Simulation summary

Crystal; Space group; Case; Method; Remark; Result
(1 0 0)-oriented Al₅Rh₂Hf surface; I4/mmm, no. 139; 8.1 Å film; optPBE-vdW; -; work function φ 4.7 eV
Sc4Sb2AsTe; P2/m; Ge substituting for As, 1 in 4; r²SCAN; -; DOS near E_F (about ±0.4 eV) 0.298 states/eV per atom
CrWTa₄; P4/mmm, no. 123; neutral W antisite on the Cr site (W(Cr)), 24-atom cell; r2SCAN+rVV10; -; DOS near E_F (about ±0.4 eV) 0.965 states/eV per atom
Pd₃Ti₃Si₂Ge; P6̄, no. 174; -; PET-MAD-S 1.6 (machine-learned potential); -; enthalpy of formation -0.8 eV/atom
SrAuAg2; R3m; Pd substituting for Ag (10-fold site), 1 in 16; r²SCAN; -; ΔE_sub -0.4 eV
(0 1 0)-oriented anticotunnite Mg₂Si surface; -; 10.4 Å film; r²SCAN; -; surface formation energy 1.0 J m-2
(1 1 0)-oriented Heusler GaCo₂Nb surface; -; 6.2 Å film; HSE06; doubtful; maximum local spin moment 1.724 μ_B
kotulskite (PdTe); -; (101̄0) surface plane, 10.8 Å film; PBEsol; -; surface formation energy 0.6 J m-2